Simulation summary

formula	case	functional	remark	bare-substrate work function [eV]
bare WC(0001), ending in W	ordered monolayer of the phosphonic acid C4H11O3P (R-PO(OH)2 → RPO3H* + ½ H2, R = butyl), 4.55 molecules per nm², 1 per cell	optB88-vdW on rev-vdW-DF2 geometries	not checked against measurements; noisy by about 0.05 eV	5.07
Pd(111) (clean surface)	ordered monolayer of the thiol C4H10S (R-SH → RS* + ½ H2, R = butyl), 3.81 molecules per nm², 1 per cell	optB88-vdW on rev-vdW-DF2 geometries	not checked against measurements; r2SCAN+rVV10's magnetism here may be an artefact; noisy by about 0.05 eV	5.59
clean (110) facet of RuO2	ordered monolayer of the amine C8H19N (R-NH2 → RNH2*, R = octyl), 2.55 molecules per nm², 1 per cell	optB88-vdW on rev-vdW-DF2 geometries	not checked against measurements; r2SCAN+rVV10's magnetism here may be an artefact; noisy by about 0.05 eV	5.75
clean (110) facet of NiAl	ordered monolayer of the phosphonic acid C18H39O3P (R-PO(OH)2 → RPO3* + H2, R = octadecyl), 3.46 molecules per nm², 2 per cell	optB88-vdW on rev-vdW-DF2 geometries	not checked against measurements; noisy by about 0.05 eV	4.89
W(110) (clean surface)	ordered monolayer of the carboxylic acid C13H23F3O2 (R-COOH → RCOO* + ½ H2, R = 12,12,12-trifluorododecyl), 4.04 molecules per nm², 2 per cell	rev-vdW-DF2	not checked against measurements	5.12
Ag(111) (clean surface)	ordered monolayer of the alkyne C10H18 (R-C≡CH → RCC* + ½ H2, R = octyl), 3.97 molecules per nm², 2 per cell	optB88-vdW on rev-vdW-DF2 geometries	not checked against measurements; noisy by about 0.05 eV	4.81
Al(111) (clean surface)	ordered monolayer of the alcohol C8H18O (R-OH → RO* + ½ H2, R = octyl), 4.15 molecules per nm², 2 per cell	r2SCAN+rVV10 on rev-vdW-DF2 geometries	not checked against measurements	4.17
Cu(110) (clean surface)	ordered monolayer of the carboxylic acid C7H6O2 (R-COOH → RCOO* + ½ H2, R = phenyl), 4.46 molecules per nm², 2 per cell	rev-vdW-DF2	not checked against measurements	4.73
bare CoSi2(111), ending in a Si-Co-Si trilayer	ordered monolayer of the amine C8H19N (R-NH2 → RNH2*, R = octyl), 4.1 molecules per nm², 2 per cell	rev-vdW-DF2	not checked against measurements	5.32
Ti(0001) (clean surface)	ordered monolayer of the carboxylic acid C11H5F17O2 (R-COOH → RCOO* + ½ H2, R = 1H,1H,2H,2H-perfluorodecyl), 3.37 molecules per nm², 1 per cell	optB88-vdW on rev-vdW-DF2 geometries	not checked against measurements; r2SCAN+rVV10's magnetism here may be an artefact; noisy by about 0.05 eV	4.58
theta-TaN(0001) terminated by Ta	ordered monolayer of the carboxylic acid C13H26O2 (R-COOH → RCOO* + ½ H2, R = dodecyl), 5.38 molecules per nm², 2 per cell	r2SCAN+rVV10 on rev-vdW-DF2 geometries	not checked against measurements	5.24
clean (100) facet of TiN	ordered monolayer of the phosphonic acid C11H26NO3P (R-PO(OH)2 → RPO3H* + ½ H2, R = 11-aminoundecyl), 3.2 molecules per nm², 2 per cell	optB88-vdW on rev-vdW-DF2 geometries	not checked against measurements; noisy by about 0.05 eV	3.19
Ta(110) (clean surface)	ordered monolayer of the phosphonic acid C2H7O3P (R-PO(OH)2 → RPO3H* + ½ H2, R = ethyl), 5.21 molecules per nm², 2 per cell	optB88-vdW on rev-vdW-DF2 geometries	not checked against measurements; noisy by about 0.05 eV	4.99
bare tetragonal W2N(001), of the β-Mo2N type	ordered monolayer of the amine C12H27N (R-NH2 → RNH2*, R = dodecyl), 5.46 molecules per nm², 1 per cell	BEEF-vdW on rev-vdW-DF2 geometries	not checked against measurements	4.18
bare Pt(111)	ordered monolayer of the carboxylic acid C19H38O2 (R-COOH → RCOO* + ½ H2, R = octadecyl), 5 molecules per nm², 1 per cell	optB88-vdW on rev-vdW-DF2 geometries	not checked against measurements; noisy by about 0.05 eV	5.99
Ir(111) (clean surface)	ordered monolayer of the carboxylic acid C5H10O2 (R-COOH → RCOO* + ½ H2, R = butyl), 4.49 molecules per nm², 2 per cell	BEEF-vdW on rev-vdW-DF2 geometries	not checked against measurements	5.72